Calculated properties

Au6PtHf2 (C2/m); r2SCAN; CIELAB lightness L* 76; CIELAB a* (+ red, − green) 1; CIE 1976 b* coordinate 1; CIELAB chroma 2
AgLi2SbBr6 (R3); r2SCAN+rVV10 shifted to the HSE06 gap; n_⊥c (λ = 589 nm) 2.38; n_c(589 nm) 2.37
PtPd2Rh (P4/mmm); r2SCAN; ε′(633 nm) -22; imaginary part of the dielectric function at 633 nm 24
Na3HoSi2O7 (P63/m); r2SCAN shifted to the HSE06 gap (remark: 4f levels left out); threshold energy for direct absorption of 1 per micrometer 6.45 eV; theoretical absorption onset energy minus bandgap 0.74 eV; threshold energy for direct absorption of 10 per micrometer 7.05 eV; direct absorption coefficient at 589 nm 0.00 per μm; ideal solar conversion efficiency of a 0.5 micron thick PV cell without phonon-assisted absorption 0.0 %
Sc4CoNi2Pt (R-3m); r2SCAN (remark: With all its spins parallel, the crystal lies 95 meV per spin above this order in r2SCAN, which is far more than in the model. So its spins don't follow the model, and none of these values can be relied on); mean atomic spin moment of cobalt including its induced spin density 1.21 μB
RhSrKO3 (C2/m); r2SCAN; net spin moment 0.0 Bohr magnetons per atom
MgPd2Ga2 (C2/c); r2SCAN; ⟨q_Bader⟩(Mg) 1.60 e; ⟨q_Bader⟩(Pd) -1.07 e; ⟨q_Bader⟩(Ga) 0.27 e
Fe2AsSe3 (Pm); r2SCAN; electron occupation of the 4p subshell per selenium atom 4.3; mean energy of the filled selenium 4p states measured from the Fermi level -4.29 eV
1T-CrTe2; r2SCAN+rVV10; electric field gradient (EFG) V_zz at chromium nuclei -0.35 ×10²¹ V/m²; EFG asymmetry parameter η at the Cr site 0.00; absolute value of the nuclear quadrupole coupling constant of chromium 1.29 MHz; highest Cr NQR frequency 0.643 MHz; electric field gradient (EFG) V_zz at tellurium nuclei -3.56 ×10²¹ V/m²; EFG asymmetry parameter η at the Te site 0.00
Ba2YMn3O7 (Pmmm); r2SCAN+U; bulk modulus B_0 121 GPa
Al5Ga2 (C2/c); r2SCAN; ρ 3.93 g/cm^3
Hf2ZnGa (P4/mmm); r2SCAN; theoretical energy gap including spin-orbit interaction 0.00 eV
Li2PtGa2 (R-3m); r2SCAN; shortest Li–Li bond length 2.60 Å; closest Pt–Ga contact distance 2.60 Å
Bi2Pd8Se (C2/m); r2SCAN; plasma frequency 3.73 eV; root-mean-square Fermi velocity 4.76 ×10⁵ m/s; electrical resistivity times electron MFP 17.6 ×10⁻¹⁶ Ω m²; ω_p,min 2.78 eV; maximum Drude plasma frequency 4.16 eV; ρλ product along the best axis 14.0 ×10⁻¹⁶ Ω m²
Mg3PbRb4F12 (Im-3m); r2SCAN shifted to the HSE06 gap; long-wavelength index of refraction 1.51; ion-clamped dielectric constant 2.28; refractive index n (λ = 589 nm) 1.52; Abbe number 66; threshold energy for direct absorption of 1 per micrometer 7.06 eV; theoretical absorption onset energy minus bandgap 0.02 eV
Na5GdMo4O16 (I41/a); r2SCAN; bulk modulus B_0 55 GPa
Ga2PdRhSr (P4/nmm); r2SCAN; spectral width of the indefinite-permittivity range 0.00 eV; average interband contribution to Im(ε) in the 800–2500 nm range 40
WMnRh2 (P4/mmm); r2SCAN; D(E_F) 0.77 per eV per atom
AlCdTlF6 (Imma); r2SCAN; m_e* 1.00 m₀
Au3NbSe4 (P-43m); r2SCAN+rVV10; E_f -0.3 eV/atom
La2NiRuO6 (R-3); r2SCAN+U; hole effective density of states (Nv) at 300 K 7.6e+20 per cm³; valence-band separation E_v1 − E_v2 within the VBM spin channel 1.42 eV; depth of the opposite-spin valence-band top below the VBM 0.42 eV
Al2CdB28 (P1); r2SCAN shifted to the HSE06 gap; RI at 589 nm (36° from the c axis) 3.26; 589 nm index of refraction with vibration direction approximately normal to (100) 3.32; refractive index at 589 nm for light polarized at 23° to b 3.42
Ti2Sc (Cmcm); r2SCAN; product of resistivity and electron mean free path along the least favourable axis 183 ×10⁻¹⁶ Ω m²
CaMgIn (Pnma); r2SCAN; plasma frequency 3.45 eV; root-mean-square Fermi velocity 4.56 ×10⁵ m/s; electrical resistivity times electron MFP 20.5 ×10⁻¹⁶ Ω m²; ω_p,min 3.14 eV; maximum Drude plasma frequency 3.94 eV; ρλ product along the best axis 16.3 ×10⁻¹⁶ Ω m²
C20H18Br2O4 (P-1); r2SCAN+rVV10; electron density-of-states effective mass 1.7 m₀; conduction band effective density of states N_c at 300 K 5.6e+19 per cm³; splitting between the lowest and second-lowest conduction bands 0.69 eV; m_h* 3.6 m₀; hole density-of-states effective mass 3.8 m₀; hole effective density of states (Nv) at 300 K 1.8e+20 per cm³
PtFe2Zr5 (I4/mcm); r2SCAN; E_f -0.3 eV/atom
Co9Ta2Zr (R-3m); r2SCAN; volume 13 A^3/atom
V2TiAg2S6 (C2/m); r2SCAN; ⟨q_Bader⟩(Ag) 0.41 e; ⟨q_Bader⟩(Ti) 1.84 e; ⟨q_Bader⟩(V) 1.52 e; ⟨q_Bader⟩(S) -0.95 e
CrScKCl6 (C2/c); r2SCAN+U+rVV10; E_above_hull 14 meV atom⁻¹; ρ 2.36 g/cm^3
RhCu3O6 (R3); r2SCAN; E_above_hull 58 meV atom⁻¹; energy of cohesion 4.11 eV/atom; ρ 6.65 g/cm^3
Ru2Zr4N (Fd-3m); r2SCAN; Zr 4d partial density of states at the Fermi level per eV per Zr atom 0.34; Ru 4d partial density of states at the Fermi level per eV per Ru atom 0.31; N 2p partial density of states at the Fermi level per eV per N atom 0.027
AuCsI6 (P-1); r2SCAN+rVV10; electric field gradient (EFG) V_zz at cesium nuclei -5.05 ×10²¹ V/m²; EFG asymmetry parameter η at the Cs site 0.48; absolute value of the nuclear quadrupole coupling constant of cesium 0.418 MHz; highest Cs NQR frequency 0.087 MHz